Relaxed structures from a DFT study of interstitial O near the interface of amorphous Al2O3 on amorphous In3GaZn2O8

They can include metastable forms and reference structures, such as a clean host or a free molecule. Learned potentials proposed many of the starting structures, and made any amorphous part.

A periodic cell (Al52Ga10In30O159Zn20, charge -1, net moment 1 μB), relaxed in HSE06:
271
Lattice="11 0 0 0 11 0 0 0 26.1985" pbc="T T T"
O 0.357 10.043 0.202
O 7.549 9.441 0.252
In 8.277 3.502 0.379
O 5.548 7.159 0.623
In 2.6 3.731 0.652
Zn 6.941 0.21 0.794
Zn 3.639 0.324 0.779
O 9.256 5.154 1.022
Ga 5.758 5.272 1.045
O 6.014 3.183 1.139
In 3.482 7.445 1.098
O 1.329 7.691 1.139
In 9.398 9.078 1.085
O 3.886 5.201 1.417
In 0.119 5.989 1.417
Zn 0.081 2.388 1.611
O 9.208 2.247 1.71
O 3.292 9.658 1.75
O 3.323 2.022 1.923
Zn 1.355 9.709 1.947
O 1.071 3.951 2.27
O 5.879 0.117 2.425
O 9.482 7.469 2.397
O 0.889 0.779 2.583
O 8.88 10.487 2.581
Zn 8.487 5.704 2.727
In 5.385 2.116 2.774
O 6.549 5.652 2.753
O 3.934 7.249 3.148
Zn 4.159 5.161 3.426
Ga 10.346 0.071 3.514
Ga 2.374 1.529 3.485
Zn 8.899 2.691 3.543
O 0.594 6.477 3.599
O 0.267 9.422 3.622
In 4.28 9.427 3.585
O 7.185 1.946 3.955
O 9.465 4.476 4.026
Ga 10.225 7.709 4.105
O 4.771 3.494 4.174
O 6.158 8.924 4.198
In 7.279 10.695 4.167
O 3.552 0.336 4.291
In 0.678 4.412 4.308
Zn 2.336 7.08 4.292
O 10.057 1.465 4.623
In 6.461 6.893 4.586
O 2.694 5.248 4.831
O 1.798 2.569 4.894
O 8.565 7.131 4.988
O 2.948 8.688 5.215
Zn 1.197 9.479 5.376
In 6.325 2.878 5.621
O 8.842 10.174 5.599
O 6.886 4.99 5.691
O 10.862 8.08 5.875
O 6.362 0.498 5.999
Zn 4.34 0.515 6.055
In 8.991 4.95 6.064
O 5.151 6.902 6.226
In 3.119 3.903 6.262
O 0.147 4.853 6.276
In 9.19 1.038 6.512
Zn 1.178 1.603 6.543
O 4.525 2.404 6.617
O 8.121 2.935 6.762
In 8.915 8.396 6.834
O 1.127 10.664 6.846
Zn 0.395 6.567 7.069
In 3.903 8.233 7.103
Zn 5.868 5.473 7.316
O 10.609 2.099 7.479
O 9.369 6.388 7.625
O 4.332 10.263 7.575
O 2.14 2.824 7.782
O 1.803 7.754 7.849
O 7.177 8.712 7.907
In 6.471 10.747 7.995
O 4.173 4.726 8.089
Ga 0.93 9.459 8.195
O 8.393 0.548 8.424
In 4.026 2.541 8.72
O 10.188 9.086 8.729
O 5.974 1.722 8.936
In 7.785 2.785 8.863
O 6.816 4.849 8.937
In 0.373 3.018 9.135
Zn 8.646 5.598 9.247
O 4.408 7.97 9.171
O 9.435 3.848 9.723
Zn 2.25 7.543 9.829
In 6.562 8.124 9.814
O 1.836 9.645 9.786
In 3.991 10.059 9.827
O 3.34 1.022 9.955
In 4.779 5.27 10.066
O 6.106 10.146 10.1
In 9.257 0.138 10.261
O 10.928 1.282 10.297
Ga 10.127 8.08 10.325
O 1.769 3.832 10.421
O 8.485 7.206 10.381
Zn 1.594 0.447 10.642
O 0.501 6.944 10.63
O 4.571 3.302 10.711
Zn 5.937 1.65 10.93
O 7.966 1.728 10.891
O 3.188 6.375 11.073
O 5.983 6.574 11.174
O 9.84 9.532 11.505
Ga 2.943 2.904 11.599
In 9.18 3.036 11.915
In 1.381 5.418 11.902
O 3.644 9.511 11.911
Zn 7.832 6.435 12.153
O 2.085 1.408 12.29
In 4.461 7.54 12.343
O 10.8 4.091 12.45
O 5.404 1.28 12.707
O 7.935 4.585 12.654
O 6.133 8.674 12.839
O 2.903 4.231 12.86
Zn 5.328 10.401 12.95
O 9.975 1.468 13.267
Ga 9.925 8.96 13.312
O 8.658 7.62 13.448
Ga 0.788 1.519 13.559
In 2.423 9.528 13.629
O 0.621 8.423 13.751
O 0.825 5.781 14.038
O 3.359 7.62 14.04
Ga 5.98 2.081 14.236
Al 10.918 4.319 14.18
O 5.71 3.926 14.265
Al 7.549 4.291 14.355
Zn 3.875 4.48 14.402
O 1.206 0.01 14.539
O 7.753 2.495 14.55
In 7.197 8.658 14.603
O 4.039 10.518 14.646
O 0.964 2.98 14.665
O 9.358 9.936 14.766
O 6.652 10.703 14.812
Al 0.646 7.181 15.043
O 9.437 4.588 15.11
In 9.079 1.039 15.2
O 7.265 5.763 15.397
O 5.187 1.649 15.899
O 4.042 5.785 15.937
O 10.138 7.377 15.947
Al 3.595 7.614 15.863
O 5.53 7.756 15.918
O 2.821 9.325 15.909
Al 5.271 10.879 15.863
Al 8.929 6.1 16.052
O 1.889 6.877 16.244
Al 1.641 10.633 16.229
O 3.007 3.561 16.272
Al 1.229 2.676 16.409
Al 5.766 5.911 16.419
Al 9.497 9.388 16.515
O 10.441 2.114 16.564
O 7.97 8.416 16.598
Al 2.363 5.21 16.717
O 2.078 1.197 16.87
Al 4.54 2.918 16.945
O 0.229 9.841 16.991
O 8.629 10.982 17.028
O 0.67 4.311 17.061
O 5.75 4.199 17.222
Al 9.789 3.567 17.327
O 5.31 9.922 17.344
Al 6.412 8.352 17.449
O 8.84 5.118 17.569
O 8.053 2.74 17.707
O 6.541 6.496 17.95
O 3.8 7.781 17.904
Al 7.281 4.301 18.099
Al 8.03 1.066 18.285
O 2.528 10.36 18.35
O 4.234 2.087 18.446
Al 3.981 9.434 18.399
O 2.526 5.31 18.473
Al 2.599 1.213 18.709
Al 0.79 9.669 18.703
O 1.421 2.555 18.909
Al 2.652 6.977 18.963
O 6.511 0.592 19.113
O 10.19 3.506 19.145
Al 1.068 4.372 19.071
O 1.288 8.04 19.174
O 6.747 8.615 19.198
O 10.093 9.112 19.277
O 0.011 5.777 19.436
O 9.278 1 19.541
Al 10.862 1.881 19.627
Al 7.158 6.874 19.611
O 0.617 0.171 19.699
O 7.463 4.705 19.829
Al 5.132 1.569 19.927
Al 9.392 5.057 19.898
Al 10.612 7.464 19.89
O 8.865 6.819 19.983
O 4.501 9.405 20.164
Al 6.391 10.049 20.253
Al 9.532 10.416 20.297
O 3.397 0.947 20.391
O 3.4 6.818 20.553
O 5.92 6.433 20.837
O 1.806 4.355 20.919
O 5.905 2.873 20.956
O 7.986 10.172 21.045
Al 6.14 4.679 21.28
Al 4.803 7.812 21.282
O 5.608 0.41 21.362
O 0.42 1.927 21.359
Al 3.785 10.55 21.465
Al 0.896 0.204 21.557
O 9.803 4.662 21.596
Al 2.921 5.534 21.648
O 0.114 7.455 21.61
O 2.074 9.879 21.595
O 10.366 10.405 21.838
O 6.133 8.815 21.982
Al 1.377 3.131 22.105
O 4.345 4.612 22.208
Al 6.507 1.733 22.279
Al 1.674 8.176 22.385
Al 0.077 5.772 22.485
O 3.594 8.261 22.592
Al 7.539 9.578 22.627
O 8.163 2.308 22.695
O 7.163 4.869 22.814
O 1.844 6.329 22.8
O 2.759 2.442 23.027
Al 8.817 4.12 22.97
O 0.61 4.072 23.332
O 3.995 10.951 23.278
O 1.026 0.442 23.484
Al 4.147 3.425 23.509
O 8.914 8.87 23.5
Al 10.376 9.943 23.497
O 7.043 0.085 23.564
O 5.586 2.404 23.679
O 9.774 5.882 23.738
Al 2.666 0.882 23.897
O 0.713 8.798 23.872
O 4.973 6.429 24.12
Al 8.517 1.473 24.242
Al 6.517 5.745 24.23
Al 4.113 7.901 24.211
Al 5.42 10.797 24.327
Al 9.201 7.351 24.429
O 9.812 0.3 24.591
O 9.338 3.363 24.601
O 5.358 9.096 24.815
O 7.516 7.081 24.864
Al 0.071 3.817 24.962
Al 0.542 0.582 25.343
O 4.011 3.381 25.297
O 2.796 8.04 25.355
O 2.365 0.61 25.571
O 7.46 1.777 25.646
Al 5.693 2.583 25.582
O 6.583 4.593 25.573
Al 0.996 8.388 25.627
O 5.196 0.753 25.813
O 10.229 7.763 25.792
Al 6.512 8.195 25.818
O 0.45 2.299 25.851
O 1.022 4.905 25.979

A periodic cell (Al52Ga10In30O159Zn20, charge -1, net moment 1 μB), relaxed in HSE06:
271
Lattice="11 0 0 0 11 0 0 0 26.1985" pbc="T T T"
O 0.345 10.06 0.204
In 8.309 3.514 0.333
O 7.548 9.462 0.263
In 2.591 3.74 0.667
O 5.567 7.152 0.705
Zn 6.93 0.228 0.8
Zn 3.632 0.317 0.758
O 5.995 3.185 1.143
O 9.252 5.163 1.055
Ga 5.758 5.259 1.063
In 3.477 7.437 1.107
In 9.395 9.094 1.09
O 1.311 7.713 1.177
O 3.879 5.201 1.435
In 0.102 6.009 1.413
Zn 0.07 2.392 1.594
O 9.199 2.252 1.691
O 3.284 9.662 1.746
O 3.312 2.015 1.916
Zn 1.348 9.713 1.945
O 1.062 3.943 2.274
O 5.858 0.121 2.425
O 9.442 7.491 2.411
O 0.874 0.779 2.569
O 8.859 10.508 2.574
Zn 8.467 5.71 2.735
In 5.365 2.121 2.77
O 6.53 5.62 2.79
O 3.915 7.25 3.161
Zn 4.143 5.164 3.431
Ga 10.332 0.082 3.496
Ga 2.356 1.525 3.467
Zn 8.877 2.701 3.515
O 0.564 6.478 3.606
O 0.241 9.428 3.615
In 4.266 9.425 3.578
O 7.169 1.951 3.946
O 9.446 4.473 4.029
Ga 10.201 7.717 4.105
In 7.26 10.689 4.142
O 4.735 3.488 4.185
O 6.143 8.917 4.188
O 3.514 0.322 4.288
In 0.653 4.41 4.303
Zn 2.31 7.08 4.285
O 10.045 1.476 4.603
In 6.436 6.889 4.58
O 2.668 5.251 4.831
O 1.783 2.565 4.876
O 8.544 7.12 4.996
O 2.932 8.683 5.215
Zn 1.184 9.481 5.346
In 6.314 2.877 5.61
O 8.821 10.162 5.577
O 6.866 4.984 5.695
O 10.844 8.084 5.879
Zn 4.315 0.509 6.037
O 6.332 0.478 5.967
In 8.97 4.955 6.056
In 3.119 3.873 6.22
O 5.141 6.909 6.231
O 0.123 4.836 6.279
In 9.169 1.032 6.47
Zn 1.159 1.588 6.505
O 4.524 2.388 6.609
O 8.113 2.928 6.745
In 8.888 8.388 6.816
O 1.101 10.655 6.819
Zn 0.382 6.553 7.054
In 3.874 8.227 7.096
Zn 5.847 5.467 7.307
O 10.595 2.056 7.466
O 9.357 6.393 7.625
O 4.297 10.27 7.575
O 2.135 2.796 7.743
O 1.78 7.739 7.841
O 7.156 8.701 7.899
In 6.447 10.735 7.956
O 4.165 4.71 8.078
Ga 0.902 9.438 8.152
O 8.369 0.527 8.368
In 4.017 2.544 8.7
O 10.162 9.105 8.745
In 7.78 2.767 8.836
O 5.963 1.702 8.895
O 6.814 4.832 8.925
In 0.368 2.988 9.095
Zn 8.638 5.585 9.235
O 4.372 7.971 9.166
O 9.436 3.835 9.699
O 1.811 9.662 9.728
Zn 2.274 7.542 9.826
In 6.537 8.128 9.801
In 3.968 10.086 9.801
O 3.308 1.071 10.011
In 4.815 5.224 10.055
O 6.087 10.155 10.071
In 9.266 0.079 10.164
O 10.889 1.281 10.295
Ga 10.142 8.044 10.312
O 1.811 3.715 10.375
O 8.486 7.199 10.375
Zn 1.532 0.406 10.615
O 0.518 6.903 10.6
O 4.616 3.27 10.688
O 7.983 1.677 10.839
Zn 5.972 1.587 10.882
O 3.193 6.294 11.053
O 5.982 6.572 11.152
Ga 2.996 2.731 11.537
O 9.845 9.517 11.483
In 1.417 5.284 11.803
O 3.553 9.405 11.78
In 9.182 2.983 11.869
Zn 7.83 6.423 12.123
O 2.064 1.277 12.299
In 4.417 7.531 12.28
O 10.85 3.956 12.411
O 7.934 4.563 12.591
O 5.407 1.293 12.654
O 2.875 4.048 12.829
O 6.067 8.655 12.824
Zn 5.353 10.415 13.062
O 9.977 1.437 13.272
Ga 9.903 8.99 13.279
O 8.638 7.637 13.444
In 2.394 9.593 13.503
Ga 0.793 1.486 13.567
O 0.611 8.409 13.68
O 0.875 5.69 13.927
O 3.316 7.702 14.002
Al 10.959 4.233 14.131
Ga 5.935 2.047 14.216
O 5.684 3.893 14.248
Al 7.521 4.241 14.279
O 3.841 10.929 14.252
Zn 3.825 4.364 14.371
O 7.734 2.461 14.481
O 1.086 10.929 14.531
In 7.128 8.582 14.585
O 0.932 2.895 14.746
O 6.655 10.632 14.691
O 9.428 9.927 14.819
Al 0.737 7.105 14.873
O 9.451 4.548 14.986
In 9.129 1.07 15.187
O 7.273 5.714 15.352
O 4.037 5.749 15.837
O 10.196 7.282 15.807
Al 3.578 7.548 15.771
Al 8.967 5.991 15.931
O 5.579 7.697 15.899
O 5.372 1.645 15.996
O 2.958 9.388 15.986
O 1.89 6.843 16.151
Al 1.607 10.585 16.165
Al 6.288 0.152 16.308
O 3.014 3.516 16.306
Al 9.733 8.969 16.304
Al 5.754 5.874 16.368
Al 1.211 2.641 16.524
O 8.045 8.468 16.598
O 10.371 2.096 16.679
Al 2.361 5.19 16.713
O 7.952 0.411 16.871
O 2 1.105 16.903
Al 4.562 2.891 16.989
O 0.228 9.745 16.988
O 0.66 4.327 17.055
O 5.722 4.232 17.244
O 5.501 9.909 17.272
Al 9.781 3.605 17.417
O 8.9 5.191 17.508
Al 6.473 8.301 17.463
Al 3.831 9.489 17.549
O 8.036 2.938 17.847
O 3.87 7.764 17.792
O 6.612 6.451 17.94
Al 7.266 4.522 18.109
Al 7.954 1.295 18.383
O 2.62 10.303 18.43
O 4.174 2.066 18.476
O 2.55 5.379 18.456
Al 0.852 9.671 18.735
Al 2.531 1.139 18.776
O 1.421 2.601 18.821
Al 2.769 7.051 18.972
O 6.448 0.688 19.108
Al 1.129 4.413 19.107
O 1.319 8.014 19.128
O 10.183 3.521 19.203
O 6.816 8.629 19.182
O 10.172 9.148 19.343
O 9.29 0.926 19.479
O 0.035 5.771 19.487
O 0.767 0.267 19.61
Al 10.876 1.894 19.595
Al 7.207 6.907 19.659
O 7.502 4.82 19.859
Al 10.675 7.474 19.912
Al 5.055 1.631 19.988
Al 9.416 5.086 19.973
O 8.923 6.867 19.999
Al 6.331 10.134 20.137
Al 9.41 10.357 20.326
O 4.688 9.398 20.44
O 3.368 0.966 20.471
O 3.437 6.857 20.58
O 5.935 6.492 20.841
O 5.886 2.985 20.924
O 1.867 4.339 20.899
O 7.867 10.07 21.068
O 0.439 1.954 21.317
Al 6.134 4.767 21.312
O 5.675 0.526 21.395
Al 4.85 7.858 21.419
Al 0.911 0.228 21.52
Al 3.763 10.519 21.479
O 9.799 4.669 21.649
Al 2.929 5.565 21.644
O 0.134 7.483 21.629
O 2.045 9.86 21.567
O 10.341 10.476 21.793
Al 1.392 3.143 22.105
O 4.355 4.671 22.235
Al 6.47 1.884 22.255
Al 1.687 8.176 22.417
Al 0.075 5.796 22.522
O 6.138 8.543 22.471
O 8.141 2.296 22.748
O 3.544 8.241 22.673
Al 7.509 9.494 22.698
O 7.161 4.902 22.843
O 1.835 6.313 22.799
O 2.775 2.473 23.038
Al 8.812 4.142 23.032
O 0.625 4.082 23.331
O 4.004 10.943 23.273
O 1.035 0.463 23.44
Al 4.135 3.492 23.546
O 8.969 8.873 23.49
Al 10.405 9.958 23.455
O 5.583 2.476 23.685
O 9.782 5.936 23.75
O 7.068 10.997 23.671
Al 2.678 0.897 23.881
O 0.729 8.826 23.885
Al 8.38 1.277 24.218
Al 6.514 5.781 24.269
O 4.929 6.382 24.251
Al 4.11 7.884 24.27
Al 5.402 10.742 24.354
Al 9.195 7.381 24.456
O 9.817 0.291 24.564
O 9.355 3.482 24.639
O 7.513 7.114 24.911
Al 0.087 3.835 24.963
O 5.252 9.105 24.996
Al 0.536 0.589 25.326
O 4.002 3.397 25.323
O 2.76 7.994 25.386
O 2.357 0.595 25.547
O 7.455 1.775 25.65
Al 5.685 2.593 25.59
O 6.602 4.605 25.596
Al 0.987 8.399 25.645
O 5.181 0.774 25.797
O 0.459 2.305 25.839
O 10.233 7.766 25.819
Al 6.493 8.204 25.883
O 1.027 4.921 25.99

A periodic cell (Al52Ga10In30O159Zn20, charge -2), relaxed in HSE06:
271
Lattice="11 0 0 0 11 0 0 0 26.1985" pbc="T T T"
O 0.362 10.031 0.206
In 8.296 3.487 0.349
O 7.542 9.421 0.257
O 5.55 7.137 0.628
In 2.598 3.717 0.653
Zn 6.934 0.193 0.796
Zn 3.644 0.314 0.782
O 9.254 5.146 1.023
Ga 5.758 5.247 1.044
O 6.007 3.171 1.137
In 3.484 7.431 1.097
O 1.331 7.677 1.14
In 9.396 9.07 1.088
O 3.884 5.187 1.417
In 0.117 5.977 1.422
Zn 0.077 2.375 1.614
O 9.204 2.245 1.708
O 3.293 9.647 1.75
O 3.32 2.014 1.923
Zn 1.357 9.704 1.948
O 1.069 3.938 2.272
O 5.87 0.11 2.422
O 9.479 7.459 2.395
O 0.889 0.771 2.587
O 8.876 10.485 2.575
Zn 8.485 5.691 2.726
In 5.382 2.108 2.775
O 6.548 5.639 2.751
O 3.933 7.242 3.146
Zn 4.165 5.16 3.429
Ga 10.34 0.062 3.519
Ga 2.372 1.526 3.489
Zn 8.893 2.69 3.54
O 0.594 6.469 3.592
O 0.263 9.414 3.614
In 4.281 9.422 3.586
O 7.181 1.94 3.951
O 9.466 4.472 4.027
Ga 10.224 7.699 4.103
O 4.777 3.493 4.168
O 6.163 8.92 4.186
In 7.278 10.695 4.172
O 3.555 0.334 4.288
In 0.68 4.405 4.309
Zn 2.335 7.075 4.291
O 10.055 1.467 4.613
In 6.468 6.889 4.583
O 2.695 5.244 4.824
O 1.8 2.568 4.895
O 8.567 7.132 4.982
O 2.945 8.688 5.205
Zn 1.194 9.477 5.371
In 6.321 2.878 5.622
O 8.854 10.179 5.586
O 6.893 4.99 5.686
O 10.865 8.078 5.865
O 6.357 0.498 5.993
Zn 4.335 0.517 6.059
In 8.998 4.943 6.07
O 5.138 6.893 6.201
In 3.115 3.921 6.278
O 0.158 4.867 6.269
In 9.211 1.038 6.516
Zn 1.182 1.615 6.554
O 4.516 2.408 6.61
O 8.124 2.933 6.742
In 8.923 8.4 6.835
O 1.102 10.675 6.83
Zn 0.397 6.575 7.08
In 3.904 8.227 7.098
Zn 5.875 5.485 7.314
O 10.607 2.151 7.456
O 9.373 6.39 7.617
O 4.333 10.257 7.564
O 2.141 2.83 7.789
O 1.807 7.765 7.84
O 7.175 8.711 7.882
In 6.481 10.755 7.992
O 4.171 4.741 8.073
Ga 0.929 9.471 8.187
O 8.409 0.544 8.418
In 4.027 2.55 8.723
O 10.19 9.079 8.706
In 7.813 2.81 8.848
O 5.993 1.755 8.906
O 6.824 4.871 8.924
In 0.372 3.027 9.149
O 4.433 7.948 9.144
Zn 8.655 5.613 9.254
O 9.448 3.872 9.705
In 6.567 8.127 9.804
O 1.843 9.65 9.765
In 4.003 10.045 9.826
O 3.371 1.013 9.947
Zn 2.235 7.583 9.852
In 4.745 5.319 10.057
O 6.12 10.15 10.071
O 10.977 1.246 10.228
In 9.274 0.163 10.275
Ga 10.122 8.104 10.323
O 1.767 3.87 10.414
O 8.482 7.228 10.369
O 0.483 6.95 10.603
Zn 1.635 0.438 10.67
O 4.546 3.342 10.69
Zn 5.954 1.727 10.883
O 7.995 1.764 10.853
O 3.179 6.413 11.075
O 5.975 6.594 11.174
O 9.858 9.55 11.503
Ga 2.925 2.95 11.611
In 1.369 5.457 11.902
O 3.635 9.489 11.875
In 9.142 3.045 11.974
Zn 7.83 6.488 12.161
O 2.065 1.455 12.285
O 10.791 4.093 12.428
In 4.477 7.574 12.369
O 5.519 1.347 12.643
O 7.916 4.63 12.637
O 6.18 8.72 12.806
Zn 5.324 10.456 12.837
O 2.901 4.279 12.862
O 9.948 1.44 13.247
Ga 9.992 8.971 13.325
O 8.689 7.657 13.44
Ga 0.76 1.512 13.568
O 0.69 8.464 13.758
In 2.564 9.578 13.788
O 0.791 5.826 13.992
O 3.389 7.584 14.071
Ga 5.969 2.129 14.211
Al 10.91 4.351 14.155
O 5.702 3.975 14.255
Al 7.545 4.338 14.345
Zn 3.877 4.558 14.399
O 4.24 10.592 14.436
O 7.757 2.547 14.505
O 1.227 0.052 14.577
O 0.947 3.006 14.641
In 7.224 8.725 14.583
O 9.411 9.928 14.785
O 6.835 10.79 14.905
Al 0.677 7.21 15.043
O 9.432 4.638 15.069
In 8.952 0.986 15.188
O 7.268 5.789 15.4
Al 5.294 10.891 15.765
O 5.21 1.672 15.877
Al 3.546 7.629 15.912
O 5.525 7.765 15.924
O 4.042 5.784 15.979
Al 8.938 6.125 16.046
O 10.159 7.396 15.951
O 2.693 9.243 15.991
O 3.004 3.536 16.26
O 1.864 6.784 16.258
Al 1.617 10.592 16.264
Al 1.196 2.642 16.367
Al 5.768 5.935 16.416
O 10.401 2.106 16.517
Al 9.504 9.383 16.535
O 7.976 8.406 16.588
Al 2.374 5.162 16.742
O 2.048 1.186 16.899
Al 4.552 2.922 16.922
O 0.673 4.249 17.103
O 0.189 9.865 17.052
O 8.637 10.96 17.081
O 5.755 4.205 17.214
Al 9.781 3.535 17.339
O 5.285 9.947 17.295
Al 6.405 8.378 17.422
O 8.852 5.105 17.553
O 8.042 2.735 17.716
O 6.558 6.492 17.95
O 3.805 7.768 17.931
Al 7.283 4.313 18.084
Al 8.023 1.062 18.297
Al 3.951 9.448 18.344
O 4.237 2.103 18.436
O 2.499 10.38 18.429
O 2.524 5.282 18.5
Al 2.615 1.234 18.7
Al 0.772 9.656 18.736
O 1.408 2.518 18.991
Al 2.643 6.96 18.965
O 6.494 0.592 19.114
Al 1.055 4.342 19.073
O 10.176 3.485 19.162
O 1.279 8.021 19.187
O 6.74 8.627 19.179
O 10.075 9.077 19.307
O 0.002 5.753 19.452
O 9.237 1.016 19.585
Al 7.158 6.894 19.596
Al 10.837 1.866 19.672
O 0.515 0.122 19.771
O 7.465 4.687 19.827
Al 5.128 1.573 19.915
Al 9.382 5.036 19.911
Al 10.605 7.442 19.9
O 8.856 6.8 20.001
O 4.5 9.416 20.151
Al 6.386 10.059 20.236
Al 9.553 10.418 20.304
O 3.412 0.964 20.395
O 3.392 6.811 20.559
O 5.92 6.439 20.825
O 5.896 2.886 20.944
O 1.796 4.351 20.942
O 7.985 10.146 21.033
Al 6.151 4.689 21.26
Al 4.793 7.82 21.26
O 5.623 0.418 21.374
O 0.395 1.912 21.407
Al 3.776 10.554 21.45
Al 0.858 0.187 21.606
O 9.798 4.637 21.611
O 0.117 7.437 21.619
O 2.065 9.884 21.613
Al 2.919 5.528 21.655
O 10.327 10.392 21.89
O 6.117 8.805 21.993
Al 1.377 3.117 22.114
O 4.345 4.608 22.213
Al 6.492 1.763 22.253
Al 1.673 8.164 22.387
Al 0.085 5.753 22.491
O 3.589 8.251 22.589
Al 7.543 9.547 22.608
O 8.152 2.279 22.716
O 7.163 4.854 22.809
O 1.85 6.322 22.815
O 2.762 2.425 23.03
Al 8.814 4.09 22.982
O 0.626 4.065 23.345
O 3.997 10.938 23.276
O 1.024 0.433 23.511
Al 4.145 3.416 23.507
O 8.895 8.829 23.51
Al 10.352 9.895 23.529
O 7.07 0.04 23.596
O 5.585 2.393 23.675
O 9.79 5.875 23.745
Al 2.671 0.868 23.905
O 0.712 8.78 23.882
O 4.97 6.412 24.134
Al 8.444 1.349 24.224
Al 6.512 5.722 24.226
Al 4.109 7.885 24.205
Al 5.42 10.772 24.322
Al 9.195 7.322 24.443
O 9.798 0.259 24.615
O 9.34 3.388 24.611
O 5.353 9.076 24.82
O 7.513 7.048 24.879
Al 0.069 3.813 24.965
Al 0.539 0.572 25.346
O 4.01 3.369 25.296
O 2.797 8.028 25.357
O 2.368 0.606 25.582
O 7.455 1.754 25.649
Al 5.692 2.573 25.58
O 6.577 4.563 25.564
Al 0.998 8.373 25.633
O 5.194 0.737 25.804
O 10.225 7.757 25.799
Al 6.509 8.173 25.819
O 0.444 2.289 25.854
O 1.024 4.896 25.986
